DFT results

With r2SCAN + SOC, we obtain for CuGa2Se3Br in Cm a SOC-induced valence-band spin splitting of 0.00 meV, a spin-orbit-induced spin splitting in the conduction band of 0.00 meV and a coefficient α of the linear-in-k spin splitting in the conduction band of 0.15 eV Å.
Calculations on RbK₂SbCl₆ in R3, #146 with r2SCAN + SOC yield a SOC-induced valence-band spin splitting of 0.00 meV, a spin-orbit split-off energy of the conduction band of 0.56 eV, a spin-orbit-induced spin splitting in the conduction band of 24 meV and a coefficient α of the linear-in-k spin splitting in the conduction band of 0.16 eV Å.
With r2SCAN + SOC, we obtain for C₁₃H₁₀AgF₃N₄O₃S in P1̄, #2 a SOC-induced valence-band spin splitting of 0.00 meV, a valence-band spin-splitting strength α_v of 0.00 eV Å, a spin-orbit-induced spin splitting in the conduction band of 0.00 meV and a coefficient α of the linear-in-k spin splitting in the conduction band of 0.00 eV Å.
With r2SCAN + SOC, we obtain for CsLi₂NbS₄ in I4̄2m, #121 a SOC-induced valence-band spin splitting of 0.00 meV, a valence-band spin-splitting strength α_v of 0.06 eV Å and a spin-orbit-induced spin splitting in the conduction band of 0.00 meV.